First-principles data

Within DFT-PBEsol, the (110) monoclinic Ba$_3$Ga$_2$ surface in C2/c (d$_{slab}$ = 12.3 Å) is found to have a density of states within about 0.2 eV of the Fermi level of 0.874 states/eV per atom.

Within vdW-DF, the (11-20) rhombohedral NiF$_3$ surface in R-3 (d$_{slab}$ = 9.6 Å) (remark: doubtful: it includes the strain energy of another functional's geometry) is found to have a surface energy of 0.82 J/m2.

Within DFT (r2SCAN), SrAg2S2 in P-3m1 is found to have a lattice constant a of 4.283 Å and a lattice constant c of 7.020 Å.

orthorhombic Zr$_3$Ni$_4$Bi$_2$Sb$_2$ in Fmm2 was studied in r2SCAN+rVV10, where its calculated widest gap near the Fermi level equals 0.572 eV and its calculated gap between filled and empty levels equals 0.572 eV.

monoclinic BaC$_2$ in C2/c was studied in hybrid DFT (HSE06), where its calculated widest gap near the Fermi level equals 3.268 eV and its calculated gap between filled and empty levels equals 3.268 eV.

Ta2AgAl3 in P63/mmc was studied in SevenNet-0 (machine-learned potential), where its lowest optical phonon at the zone centre (negative if imaginary) equals 49.35 cm⁻¹.

the (11-20) trigonal ordered K$_{1.5}$Na$_{1.5}$Bi surface in P3m1 (d$_{slab}$ = 14.1 Å) was studied in vdW-DF2 (remark: doubtful), where its work function equals 3.09 eV.

V substituting for Cu in stannite Cu2ZnGeS4 in I-42m (1 in 10) was studied in DFT (r2SCAN), where its lattice constant a equals 5.304 Å, its lattice constant c equals 10.72 Å, its mean distance from the doped site to its 4 nearest neighbours equals 2.280 Å and its change in volume per atom equals 1.856 %.

LiCa4B3N6 in Im-3m was studied in DSH, where its calculated widest gap near the Fermi level equals 4.046 eV and its calculated gap between filled and empty levels equals 4.046 eV.

Within MACE-MPA-0 (machine-learned potential), an antimony dopant on a mercury site in orthorhombic Mg$_2$HgS$_3$ in Fdd2 (1 in every 4 substituted) is found to have a substitution energy of 1.04 eV.

Within DFT (r2SCAN), a tin dopant on an aluminum site in β-Al$_2$TiO$_5$ (1 in every 12 substituted) is found to have a calculated widest gap near the Fermi level of 3.479 eV and a calculated gap between filled and empty levels of 0.000 eV.

orthorhombic GdYC$_4$ in Cmmm was studied in MACE-MPA-0 (machine-learned potential), where its volume equals 14.3 Å³/atom.